First-principles data

We ran r2SCAN on P substituting for Sc at the Σ3 (112)[1-10] symmetric tilt grain boundary in L12 Al3Sc (substituting for Sc 0.5 Å from the boundary plane, one solute atom per 1.64 nm²) (remark: not checked against measurements; the solute relaxes over 1 Å off that site) and found that its energy change on moving the solute from a substitutional site in bulk Al3Sc to the segregation site is -1.89 eV.